With transition-state theory on ωB97M-V//r2SCAN+rVV10 with a CCSD(T) cluster correction, we obtain for the etch step (*Si)SiF3 + H2O(g) → *SiH + SiF3(OH)(g) (H2O breaking the last Si-Si back bond) on Si(111) terminated with one H per outermost Si atom (1.15 nm² surface cell) (remark: r2SCAN+rVV10 missed its lab check on barriers) a log10 of the rate of crossing the barrier in s⁻¹ (from the gas at 1 Torr, per free site, 25 °C) of -22.8, a log10 of the rate of crossing the barrier in s⁻¹ (from the gas at 1 Torr, per free site, 250 °C) of -12.0, a log10 of the rate of crossing the barrier in s⁻¹ (from the gas at 1 Torr, per free site, 600 °C) of -6.1, a log10 of the rate constant of crossing the barrier in s⁻¹ (from the adsorbed state, 25 °C) of -16.1 and a log10 of the rate constant of crossing the barrier in s⁻¹ (from the adsorbed state, 250 °C) of -4.4.
Calculations on the etch step (*O)3SnF + HF(g) → (*O)2SnF2···*OH (HF adding across the Sn-O back bond; Sn in place of the reacting Si atom) on hydroxylated α-cristobalite SiO2(101) (4.9 OH/nm², single silanols) (1.63 nm² surface cell) with transition-state theory on HSE06-D3(BJ)//r2SCAN+rVV10 (remark: r2SCAN+rVV10 missed its lab check on barriers) yield a log10 of the rate of crossing the barrier in s⁻¹ (from the gas at 1 Torr, per free site, 250 °C) of 4.5 and a log10 of the rate of crossing the barrier in s⁻¹ (from the gas at 1 Torr, per free site, 600 °C) of 3.6.
With transition-state theory on rev-vdW-DF2//r2SCAN+rVV10, we obtain for the reaction SiH3CH3(g) → SiH2CH3* + H* (dissociative adsorption) at the two atoms of one dimer (bare Ge and bare Ge) on clean, fully strained Si0.5Ge0.5(001)-2×1, lattice-matched in plane to Si (strain −2.0%) (2.36 nm² surface cell) (remark: r2SCAN+rVV10 missed its lab check on barriers; one random arrangement of the alloy) a log10 of the rate of crossing the barrier in s⁻¹ (from the gas at 1 Torr, per free site, 400 °C) of 0.1, a log10 of the rate of crossing the barrier in s⁻¹ (from the gas at 1 Torr, per free site, 600 °C) of 0.7, a log10 of the rate of crossing the barrier in s⁻¹ (from the gas at 1 Torr, per free site, 800 °C) of 1.1, a log10 of the rate of crossing the barrier in s⁻¹ (from the gas at 1 Torr, per free site, 1000 °C) of 1.4, a log10 of the rate constant of crossing the barrier in s⁻¹ (from the adsorbed state, 400 °C) of 7.8 and a log10 of the rate constant of crossing the barrier in s⁻¹ (from the adsorbed state, 600 °C) of 8.9.
With transition-state theory on RPBE//r2SCAN+rVV10, we obtain for the etch step (*Ge)3GeH + HCl(g) → (*Ge)2GeHCl + *GeH (HCl breaking the Ge-Ge back bond) on Ge(111), with one H on each top Ge atom (1.25 nm² cell) (remark: r2SCAN+rVV10 missed its lab check on barriers) a log10 of the rate of crossing the barrier in s⁻¹ (from the gas at 1 Torr, per free site, 25 °C) of -30.7, a log10 of the rate of crossing the barrier in s⁻¹ (from the gas at 1 Torr, per free site, 250 °C) of -16.1 and a log10 of the rate of crossing the barrier in s⁻¹ (from the gas at 1 Torr, per free site, 600 °C) of -8.2.
With transition-state theory on HSE06-D3(BJ)//r2SCAN+rVV10, we obtain for the reaction N-H* + SiH2Cl2 → N-SiH2Cl* + HCl (first ligand exchange) on β-Si3N4(0001) with 6.0 NH2 and 6.0 NH per nm² (1.50 nm² cell) (remark: r2SCAN+rVV10 missed its lab check on barriers; the products lie above the transition state; the saddle may be that of another motion) a log10 of the rate of crossing the barrier in s⁻¹ (from the gas at 1 Torr, per free site, 100 °C) of 4.1, a log10 of the rate of crossing the barrier in s⁻¹ (from the gas at 1 Torr, per free site, 200 °C) of 3.2, a log10 of the rate of crossing the barrier in s⁻¹ (from the gas at 1 Torr, per free site, 300 °C) of 2.7, a log10 of the rate of crossing the barrier in s⁻¹ (from the gas at 1 Torr, per free site, 400 °C) of 2.3, a log10 of the rate constant of crossing the barrier in s⁻¹ (from the adsorbed state, 100 °C) of 8.1 and a log10 of the rate constant of crossing the barrier in s⁻¹ (from the adsorbed state, 200 °C) of 9.0.